SnO2 (P42/mnm) with Si on 6.25% of the Sn sites (1.7×10²¹ cm⁻³) (periodic array of neutral dopants, at the undoped r2SCAN lattice, no spin-orbit coupling) was studied in TASK on r²SCAN geometries (remark: not checked against measurements), where its doping-induced shift of the lowest sublevel of the split valence band edge equals -0.339 eV, its spectral weight carried by the lowest component of the split valence band maximum equals 9 %, its doping-induced shift of the second-lowest VBM-derived level equals 0.212 eV and its spectral weight of the second-lowest VBM-derived level equals 86 %.
zinc-blende SiC (3C, F-43m) with 6.25% Sn substitution on the C sublattice (3.0×10²¹ dopants/cm³) (periodic dopants in charge state q = 0, undoped lattice parameters from r2SCAN, w/o SOC) was studied in TASK on r²SCAN geometries (remark: not checked against measurements; the doped cell is a semimetal; the valence band edge is ill-defined), where its doping-induced shift of the lowest sublevel of the split valence band edge equals -0.643 eV, its spectral weight carried by the lowest component of the split valence band maximum equals 57 %, its doping-induced shift of the second-lowest VBM-derived level equals 1.308 eV and its spectral weight of the second-lowest VBM-derived level equals 36 %.
c-Ge (Fd-3m) containing 1.4×10²¹ Tl atoms per cm³ on lattice sites (3.12 at.%) (regularly spaced neutral dopants, constrained to the pristine r2SCAN cell, no SO coupling, CBM assigned to the L point) was studied in LAK on r²SCAN geometries (remark: not checked against measurements), where its doping-induced shift of the lowest sublevel of the split valence band edge equals -0.975 eV, its spectral weight carried by the lowest component of the split valence band maximum equals 11 %, its doping-induced shift of the second-lowest VBM-derived level equals 0.297 eV and its spectral weight of the second-lowest VBM-derived level equals 86 %.
InP:C (F-43m, N_C = 7.3×10²⁰ cm⁻³, 3.7% of In sites) (periodic array of neutral dopants, at the undoped r2SCAN+rVV10 lattice, site symmetry 3m, no spin-orbit coupling) was studied in LAK on r²SCAN geometries (remark: not checked against measurements; another form is close in energy, and other methods may prefer it), where its ΔE_VBM (doped − undoped, lowest sublevel, maj. spin) equals -0.157 eV, its spectral weight w of the lowest-lying sublevel of the majority-spin valence-band edge equals 8 %, its energy shift on doping of the second-lowest component of the split valence band maximum in the majority-spin channel equals -0.014 eV, its majority-spin spectral weight of the second-lowest level of the split valence band edge equals 60 %, its shift on doping of the third-lowest level into which the valence band edge splits (majority spin) equals 0.473 eV and its spectral weight of the third-lowest level into which the valence band edge splits (majority spin) equals 17 %.
Within r2SCAN meta-GGA, ZnO (P63mc) with Sn on 1.39% of the Zn sites (5.9×10²⁰ cm⁻³) (periodic array of neutral dopants, at the undoped r2SCAN lattice, no spin-orbit coupling) (remark: not checked against measurements; its carriers just fill a band of the ordered array, and might be free in a random alloy) is found to have a doping-induced shift of the lowest sublevel of the split valence band edge of -0.250 eV, a spectral weight carried by the lowest component of the split valence band maximum of 8 %, a doping-induced shift of the second-lowest VBM-derived level of 0.006 eV and a spectral weight of the second-lowest VBM-derived level of 89 %.
Within TASK on r²SCAN geometries, R3m InGaZnO4 with 25% of the Zn atoms replaced by Hf (3.1×10²¹ cm⁻³) (crystal with separate Ga and Zn layers, neutral dopants in a periodic supercell, undoped r2SCAN lattice parameters, without SOC) (remark: not checked against measurements; the valence band edge is ill-defined) is found to have a doping-induced shift of the lowest sublevel of the split valence band edge of -2.490 eV, a spectral weight carried by the lowest component of the split valence band maximum of 9 %, a doping-induced shift of the second-lowest VBM-derived level of -1.243 eV, a spectral weight of the second-lowest VBM-derived level of 16 %, a shift on doping of the third-lowest level into which the valence band edge splits of -1.167 eV and a spectral weight of the third-lowest level into which the valence band edge splits of 10 %.
Within LAK on r²SCAN geometries, 3C-SiC (F-43m) at a substitutional Al doping level of 4.5×10²⁰/cm³ (0.926% of Si sites) (periodic dopants in charge state q = 0, undoped lattice parameters from r2SCAN, w/o SOC) (remark: not checked against measurements) is found to have a doping-induced shift of the lowest sublevel of the split valence band edge of -0.240 eV, a spectral weight carried by the lowest component of the split valence band maximum of 8 %, a doping-induced shift of the second-lowest VBM-derived level of 0.050 eV and a spectral weight of the second-lowest VBM-derived level of 91 %.
Within r2SCAN meta-GGA, GaN (hexagonal, P63mc) with 6.25% Te occupancy on the N site (2.7×10²¹ cm⁻³) (periodic dopants in charge state q = 0, undoped lattice parameters from r2SCAN, w/o SOC) (remark: not checked against measurements; its carriers are neither clearly free nor bound; the valence band edge is ill-defined) is found to have a doping-induced shift of the lowest sublevel of the split valence band edge of -0.291 eV, a spectral weight carried by the lowest component of the split valence band maximum of 64 %, a doping-induced shift of the second-lowest VBM-derived level of 1.131 eV and a spectral weight of the second-lowest VBM-derived level of 26 %.
GaN (space group P63mc) with 2.08% Si occupancy of the N sites (9.2×10²⁰ Si atoms per cm³) (periodic dopants in charge state q = 0, undoped lattice parameters from r2SCAN, w/o SOC) was studied in TASK on r²SCAN geometries (remark: not checked against measurements; the valence band edge is ill-defined), where its ΔE_VBM (doped − undoped, lowest sublevel, maj. spin) equals -0.154 eV, its spectral weight w of the lowest-lying sublevel of the majority-spin valence-band edge equals 69 %, its energy shift on doping of the second-lowest component of the split valence band maximum in the majority-spin channel equals 0.690 eV and its majority-spin spectral weight of the second-lowest level of the split valence band edge equals 25 %.
ZnO (hexagonal, P63mc) with 6.25% Sn occupancy on the Zn site (2.6×10²¹ cm⁻³) (periodic dopants in charge state q = 0, undoped lattice parameters from r2SCAN, w/o SOC) was studied in TASK on r²SCAN geometries (remark: not checked against measurements), where its doping-induced shift of the lowest sublevel of the split valence band edge equals -0.506 eV, its spectral weight carried by the lowest component of the split valence band maximum equals 7 %, its doping-induced shift of the second-lowest VBM-derived level equals 0.082 eV and its spectral weight of the second-lowest VBM-derived level equals 74 %.
GaN (hexagonal, P63mc) with 6.25% Se occupancy on the N site (2.7×10²¹ cm⁻³) (periodic dopants in charge state q = 0, undoped lattice parameters from r2SCAN, w/o SOC) was studied in TASK on r²SCAN geometries (remark: not checked against measurements; its carriers are neither clearly free nor bound), where its doping-induced shift of the lowest sublevel of the split valence band edge equals -0.371 eV, its spectral weight carried by the lowest component of the split valence band maximum equals 34 %, its doping-induced shift of the second-lowest VBM-derived level equals 0.254 eV and its spectral weight of the second-lowest VBM-derived level equals 60 %.
Within TASK on r²SCAN geometries, 4H-SiC (P63mc) with Ge on 1.56% of the C sites (7.6×10²⁰ cm⁻³) (periodic array of neutral dopants, site beside 4 Si (quasi-cubic), at the undoped r2SCAN lattice, site symmetry 3m, no spin-orbit coupling) (remark: not checked against measurements; another form is close in energy, and other methods may prefer it; the valence band edge is ill-defined) is found to have a doping-induced shift of the lowest sublevel of the split valence band edge of -0.178 eV, a spectral weight carried by the lowest component of the split valence band maximum of 62 %, a doping-induced shift of the second-lowest VBM-derived level of 0.455 eV and a spectral weight of the second-lowest VBM-derived level of 35 %.